hexagonal Laves phase Mn2Co3Ge in P63/mmc | r²SCAN | density 7.77 g/cm^3 | cohesive energy 4.25 eV per atom | DOS(E_F) 0.722 per eV per atom
MgIr2P2 in P3121 | r²SCAN | formation enthalpy -0.58 eV per atom